[PBEsol] SrScNiAs₂ (I-4m2, tetragonal): K_0 = 62 GPa
[r2SCAN+D3(BJ)] MgZnS2 (I-42d): ΔE_f = -1.4 eV/atom
[HSE06] TaNbW2 (Fm-3m): K_0 = 259 GPa
[SevenNet-0 (machine-learned potential)] MgAg2SiSe4 (I-42m) (remark: without LO-TO splitting): top zone-centre optical mode = 398 cm⁻¹
[PBEsol] MgCu₂GeSeTe₃ (Cm, monoclinic): K_0 = 54 GPa
[HSE06] ordered In₀.₅Al₀.₅P (P-4m2, tetragonal), P = 1 GPa (remark: without LO-TO splitting): top zone-centre optical mode = 440 cm⁻¹
[revTPSS] PbAl₂S₄ (I422, tetragonal): ΔE_f = -1.0 eV/atom
[r2SCAN+rVV10] GeBi₄Te₇ (P-3m1, trigonal): cell volume per atom = 33 A^3/atom
[PBEsol] Ga₂AlBP₄ (P3m1, trigonal), under biaxial strain of +3% in the (10-10) plane: ΔE vs. the undeformed cell = 20.80 meV atom⁻¹, mean biaxial stress (tension positive) = 5.914 GPa
[r²SCAN] ordered Mg₀.₅Zn₀.₅Se (P-4m2, tetragonal): cell volume per atom = 24 A^3/atom
[PET-OMAD-S (machine-learned potential)] Ta2TiN3 (Cm): ΔE_f = -1.5 eV/atom
[WC] CaTe (P6₃/mmc, hexagonal), at 1.5 GPa, starting from the wurtzite structure (remark: doubtful: it includes the strain energy of another functional's geometry): ΔH relative to the NiAs structure type = 202.6 meV atom⁻¹
[HSE06] dhcp Pd (P63/mmc), +0.8% uniaxial strain along [11-20]: average DOS within approximately ±0.2 eV of the Fermi level = 1.152 states/eV per atom, Fermi velocity averaged over the Fermi surface = 3.995 10⁵ m/s, ΔE vs. the undeformed cell = -13.44 meV atom⁻¹, σ (uniaxial, tension positive) = -4.759 GPa
[PBEsol] AuBiO₂ (P2₁/m, monoclinic): cell volume per atom = 17 A^3/atom
[r²SCAN] VPd (Pmma, orthorhombic) (remark: without LO-TO splitting): top zone-centre optical mode = 239 cm⁻¹
[r²SCAN] SnS₂ (I-42d, tetragonal): a-axis lattice constant = 5.924 Å, lattice constant c = 9.895 Å, calculated density = 3.497 g/cc, avg. NN distance r_NN = 2.411 Å, mean bond length at the Sn site for 4-fold coordination = 2.411 Å [observed: SnS2 (hexagonal, P-3m1): density = 4.5 g/cm³]